RPBE predicts that CoRuAl₂ (space group #123) has a calculated band gap E_g of 0.0 eV. DFT (PBEsol) gives a KLaHf₂O₆(100) slab (space group #44) (11.7 Å thick) a calculated band gap E_g of 3.6 eV.